First-principles data

| Compound | Space group | Case | Method | a [Å] | b [Å] | Lattice constant c [Å] | ρ [g/cc] | Average nearest-neighbor distance ⟨dNN⟩ [Å] | min. N–1NN distance [Å] |
|---|---|---|---|---|---|---|---|---|---|
| ordered Ga0.5Al1.5NAs | Cm | (010) in-plane biaxial strain of -0.5% | r2SCAN meta-GGA | 12.88 | 3.566 | 6.106 | 4.376 | 2.072 | 1.967 |